Calculated properties

MS-B86bl predicts that ordered Ba0.5Sr0.5 (space group P63/mmc, #194) has an atomic volume of 63.3 Å3/atom.